Crystal & Space group & System & Functional & Net spin on all the Al atoms [electrons] & Net spin on all the C atoms [electrons] & Net spin on all the Cu atoms [electrons] & Net spin on all the O atoms [electrons] \\
\hline
α-Al$_{2}$O$_{3}$ & #167 & defect pair of a C dopant on an O site and interstitial Cu, q = +1, S = 1, approximate C1 symmetry & PBEsol on HSE06 geometries & 0.15 & 0.89 & 0.47 & 0.48 \\